First-principles data

[HSE06 on r²SCAN geometries] a-InGaZnO4 at a low density of 5.53 g/cm³, In atom (neighbours O at 2.09, 2.17, 2.20, 2.23 and 2.56 Å; nearest metal Ga at 2.95 Å; 1.97 Å from the defect) at an O vacancy (charge +1; the missing O was bonded to 2 In and 1 Ga; nearest metals In at 2.0 Å, Ga at 2.0 Å, In at 2.7 Å, Ga at 2.9 Å and Zn at 3.3 Å) (remark: not checked against measurements; a learned potential made the glass; this method's Ga and In couplings were 30 to 70% too small in two measured radicals; the isotropic part lacks core polarization; this form is never the stable one in HSE06): A_iso(¹¹⁵In) = 1583 MHz, ¹¹⁵In HFCC (smallest-magnitude principal component) = 1509 MHz, principal hyperfine parameter Aii of ¹¹⁵In (second largest in magnitude) = 1516 MHz, principal ¹¹⁵In hyperfine coupling constant of greatest magnitude = 1725 MHz